When TaHfMnO₆ [P4₂nm, #102] is calculated with r2SCAN+U (remark: has imaginary modes; without LO-TO splitting), the ω_max(Γ) is 812 cm^-1.